First-principles data

When monoclinic Mg4Sn2Bi (space group P2_1/m) is calculated with DFT (r2SCAN), the real part of the dielectric function at 633 nm is -9.4 and the ε″(633 nm) is 25.

We ran hybrid DFT (HSE06) on tetragonal Fr2MoF5 (space group P4/mmm) and found that its size of the largest magnetic moment inside any molybdenum atomic sphere is 1.72 μB.

When Sr2Ag3GaSn4 (space group P-4m2) is calculated with DFT (r2SCAN), the reflectivity for light of wavelength 450 nm is 51 %, the reflectivity for light of wavelength 550 nm is 56 %, the reflectivity for light of wavelength 633 nm is 54 % and the reflectivity for light of wavelength 650 nm is 54 %.

We ran DFT (r2SCAN) on orthorhombic Y5PtGa2 (space group Pbam) and found that its avg. Bader vol. (Y) is 18.3 Å³, its avg. Bader vol. (Pt) is 40.1 Å³ and its avg. Bader vol. (Ga) is 36.7 Å³.

When hexagonal NaSrSb (space group P-62m) is calculated with r2SCAN+rVV10, the enthalpy of formation is -1.0 eV/atom.

We ran r2SCAN+rVV10 on monoclinic CsRbSnSe2S (space group C2/m) and found that its energy above the convex hull is 0.0 meV/atom, its atomisation energy per atom is 3.37 eV/atom, its density ρ is 4.01 g/cm3 and its formation energy with SOC is -1.107 eV/atom.

When trigonal AcPdTaO6 (space group P-31c) is calculated with DFT (r2SCAN), the zz component of the O electric-field-gradient tensor in its principal axis system is 10.5 ×10²¹ V/m², the oxygen electric field gradient (EFG) asymmetry parameter is 0.14, the O quadrupolar coupling constant C_Q (absolute value) is 6.50 MHz and the frequency of the uppermost O NQR line is 1.94 MHz.

When monoclinic La2SnBi6 (space group C2/m) is calculated with r2SCAN+rVV10, the number of 5d electrons per lanthanum atom in filled states is 2.3, the La 5d-band center vs. E_F (occupied states) is -2.24 eV, the number of 4f electrons per lanthanum atom in filled states is 0.2, the La 4f-band center vs. E_F (occupied states) is -1.23 eV, the number of 5s electrons per tin atom in filled states is 1.6 and the Sn 5s-band center vs. E_F (occupied states) is -7.02 eV.

We ran DFT (r2SCAN) on CaLa2Mg3 (space group P4/mmm) and found that its imaginary part of the interband dielectric function at 0.5 eV is 79, its imaginary part of the interband dielectric function at 0.75 eV is 46, its imaginary part of the interband dielectric function at 1 eV is 33, its imaginary part of the interband dielectric function at 1.25 eV is 26, its imaginary part of the interband dielectric function at 1.5 eV is 23 and its imaginary part of the interband dielectric function at 2 eV is 17.

We ran DFT (r2SCAN) on Sc3Ni7Cu2 (space group R-3m) and found that its density of states at the Fermi level is 0.70 per eV per atom.

We ran DFT (r2SCAN) on tetragonal BaPt2ZnAl (space group I-4m2) and found that its nearest-neighbour Pt–Al distance is 2.56 Å, its nearest-neighbour Pt–Zn distance is 2.56 Å and its nearest-neighbour Ba–Pt distance is 3.37 Å.

When tetragonal LaMgGeH (space group P4/nmm) is calculated with DFT (r2SCAN), the imaginary part of the interband dielectric function at 0.5 eV is 2.6, the imaginary part of the interband dielectric function at 0.75 eV is 7.6, the imaginary part of the interband dielectric function at 1 eV is 15, the imaginary part of the interband dielectric function at 1.25 eV is 20, the imaginary part of the interband dielectric function at 1.5 eV is 18 and the imaginary part of the interband dielectric function at 2 eV is 23.

We ran r2SCAN+rVV10 on tetragonal Y5PtTe4 (space group I4/mmm) and found that its free-carrier plasma frequency is 2.96 eV, its RMS Fermi velocity is 4.53 ×10⁵ m/s, its ρ_0λ product is 27.8 ×10⁻¹⁶ Ω m², its smallest principal plasma frequency is 1.35 eV, its max. plasma freq. is 3.50 eV and its product of bulk resistivity and mean free path (ρ_0λ) along the optimal axis is 20.6 ×10⁻¹⁶ Ω m².

When orthorhombic RbPbClF2 (space group Cmcm) is calculated with DFT (r2SCAN), the zz component of the Cl electric-field-gradient tensor in its principal axis system is 0.049 ×10²¹ V/m², the chlorine electric field gradient (EFG) asymmetry parameter is 0.69, the Cl quadrupolar coupling constant C_Q (absolute value) is 0.097 MHz, the frequency of the uppermost Cl NQR line is 0.052 MHz, the zz component of the F electric-field-gradient tensor in its principal axis system is 5.41 ×10²¹ V/m² and the fluorine electric field gradient (EFG) asymmetry parameter is 0.62.

We ran DFT (r2SCAN) on hexagonal YScPt4Al2 (space group P-6m2) and found that its imaginary part of the interband dielectric function at 0.5 eV is 75, its imaginary part of the interband dielectric function at 0.75 eV is 46, its imaginary part of the interband dielectric function at 1 eV is 29, its imaginary part of the interband dielectric function at 1.25 eV is 20, its imaginary part of the interband dielectric function at 1.5 eV is 13 and its imaginary part of the interband dielectric function at 2 eV is 13.

We ran DFT (r2SCAN) on orthorhombic Y2AuZn5 (space group Cmcm) and found that its volume per atom is 19 A^3/atom.

When cubic Tl6MnTaS8 (space group P-43m) is calculated with r2SCAN+rVV10, the enthalpy of formation is -0.6 eV/atom.

We ran DFT (r2SCAN) on tetragonal Ti5ZnIn4 (space group P4/mmm) and found that its density of states at the Fermi level is 0.51 per eV per atom.

We ran DFT (r2SCAN) on Sc2InSi (space group Amm2) and found that its optical absorption per unit volume of a small spherical particle in water between 400 and 700 nm is 16 μm²/μm³ and its optical absorption per unit volume of a small spherical particle in water between 700 and 1350 nm is 7.9 μm²/μm³.

When Ca3NiGa3Ge2 (space group P-62m) is calculated with DFT (r2SCAN), the optical absorption per unit volume of a small spherical particle in water between 400 and 700 nm is 15 μm²/μm³ and the optical absorption per unit volume of a small spherical particle in water between 700 and 1350 nm is 4.4 μm²/μm³.

We ran DFT (r2SCAN) on orthorhombic AgAu3 (space group Cmmm) and found that its imaginary part of the interband dielectric function at 0.5 eV is 26, its imaginary part of the interband dielectric function at 0.75 eV is 9.5, its imaginary part of the interband dielectric function at 1 eV is 3.3, its imaginary part of the interband dielectric function at 1.25 eV is 1.6, its imaginary part of the interband dielectric function at 1.5 eV is 0.91 and its imaginary part of the interband dielectric function at 2 eV is 0.58.

When the 121Sb Mössbauer spectrum of hexagonal Sr2Pd6Sb3 (space group P-62m) is calculated with DFT (r2SCAN), the Sb isomer shift relative to InSb is 1.51 mm/s, the quadrupole coupling eQV_zz at the Sb site is 1.85 mm/s, the zz component of the Sb electric-field-gradient tensor in its principal axis system is -4.21 ×10²¹ V/m² and the antimony electric field gradient (EFG) asymmetry parameter is 0.28.

When tetragonal MgPd2Ga2 (space group P4/mbm) is calculated with DFT (r2SCAN), the imaginary part of the interband dielectric function at 3 eV is 8.8 and the imaginary part of the interband dielectric function at 5 eV is 7.8.

When tetragonal MoMn3Pt12 (space group P4/mmm) is calculated with DFT (r2SCAN), the Mo magnetic moment is 0.65 μB.